Crystal, System, Theory, Remark, Result
AlN (aluminium nitride), "Clᵢ, BTE-RTA, T = 300 K, q = +1, n_def = 1e20 cm⁻³, carrier-phonon scattering not included", PBEsol (partly with r2SCAN force constants) + T-matrix and Boltzmann transport, the same calculation in r2SCAN missed its lab check on dopants that give free carriers; the defect's scattering is probably a little low, frequency below which phonons contribute 50% of κL 3.0 THz; Λph at 50% cumulative κph 420 nm
"phosphorus-doped monoclinic Hf₀.₅Zr₀.₅O₂, S.G. P21/c, cation-site fractions 12.5% P and 3.12% compensating vacancies", "relaxed lattice parameters and positions (zero stress), one Zr₁₄Hf₁₃P₄O₆₄ SQS, no configurational averaging", HSE06, not checked against measurements, ε∞ (mean) 4.15
thermal ALD process for CoSi with Co₂(CO)₈ as the first precursor and SiH₃Cl as the second reactant on Co- and Si-co-terminated CoSi(100), "doses: 10 Pa for 2 s then 100 Pa for 10 s, with 5 s purges", a mean-field microkinetic model on r2SCAN+rVV10//rev-vdW-DF2 (worse than guessing on published processes), "this model missed its lab check; growth from the precursor alone may be false; the model has no sink for the precursor's carbon, so any that stays limits growth; the slab's lower magnetic state isn't used; unlimited, CVD-like growth from an endless supply of gas, off the film's composition, with solid SiO2 favoured", net Co deposition per ALD cycle at 200 °C 5.1 atoms/nm²; net Si deposition per ALD cycle at 200 °C 10 atoms/nm²
SiH₂OH* dissociation into SiH₂* and OH* on Ru(0001), -, optB88-vdW//rev-vdW-DF2, "the same calculation in rev-vdW-DF2 missed its lab check; a bond is so stretched that an adsorbate may be little more than its pieces; the barrier may be far too high, as the path may not begin at the reactant's lowest pose", transition-state energy relative to the adsorbed reactant 1.06 eV
"Sn-doped GaAs (F-43m, 6.25% of Ga sites substituted, 1.4×10²¹ cm⁻³)", "periodically doped with neutral impurities, r2SCAN cell parameters from before doping, excluding SOC", LAK on r2SCAN geometries, not checked against measurements, doping-induced valence band edge shift (aligned at the host cores) -0.068 eV; band-unfolding weight of the VBM state 99 %; percentage contribution of tin to the valence band maximum (VBM) 1.8 %; ΔEC on doping (host-core aligned) -0.134 eV; band-unfolding weight of the CBM state 96 %; CBM weight on Sn 5.9 %
"surface dissociation step CN(ad) → C(ad) + N(ad) on IrAl(110), Al/Ir termination", -, harmonic transition-state theory on RPBE//rev-vdW-DF2, -, "200 °C forward rate constant, log10(k/s⁻¹) -15.5; 300 °C forward rate constant, log10(k/s⁻¹) -10.6; 400 °C forward rate constant, log10(k/s⁻¹) -7.2; log10 of the reverse reaction rate per site in s⁻¹ at unit coverages and 300 °C 4.1"
bare Cu(110), "tetrakis(dimethylamido)hafnium adsorbed on a full inhibitor layer of butanethiol (bound by BuSH → C4H9S* + ½ H2; 5.6 per nm²), less one molecule per cell,, 1.08 nm² cell", rev-vdW-DF2//r2SCAN+rVV10, not checked against measurements, molecular ΔE_ads (negative for binding) -0.67 eV
reaction Co(iPr-amd)2* → Co(iPr-amd)* + iPr-amd* on Al/Co-terminated CoAl(110), "iPr-amd: N,N'-diisopropylacetamidinate", optB88-vdW//rev-vdW-DF2, the same calculation in rev-vdW-DF2 missed its lab check; the saddle has no imaginary mode on a rigid slab; the program warned about an electronic state; DFT didn't follow the whole path, ETS relative to the gas-phase reactant -2.15 eV
Si surface vacancy on C49 ZrSi₂(130) (Si-terminated), "non-reconstructed surface, lowest-γ termination", RPBE, the same calculation in r2SCAN missed its lab check on pure metals' adatoms; a lower path may exist; this ideal face wouldn't be stable in equilibrium, migration barrier perpendicular to [001] 1.93 eV
InZr₂N MAX phase, after r2SCAN structural relaxation, HSE06, -, ⟨vF⟩ 6.02 ×10⁵ m/s
an isolated pair of neutral V and Sb atoms, "lowest electronic state found, relative to the separate atoms", scalar-relativistic PBE0, not checked against measurements, V(r = 1.2 Å) 73.30 eV; V(r = 1.3 Å) 48.07 eV; V(r = 1.4 Å) 31.45 eV; V(r = 1.5 Å) 20.32 eV; V(r = 1.6 Å) 12.95 eV; V(r = 1.8 Å) 4.603 eV
gaseous TaF4(SMe), name: tetrafluoro(methanethiolato)tantalum, r2SCAN-D4//ωB97X-D3(BJ), not checked against measurements, vertical ionisation energy (VIE) 10.07 eV; adiabatic ionization energy 9.19 eV; electron affinity (vertical) 0.78 eV; EA_ad 1.23 eV; anion vertical detachment energy 1.76 eV